First-principles data

LDA run on Ta₂BaSe₃S₃ in Cm, monoclinic (remark: doubtful: it includes the strain energy of another functional's geometry) finished: enthalpy of mixing ΔH_mix from the C2/m end members BaTa₂S₆ and BaTa₂Se₆ = -17.54 meV/atom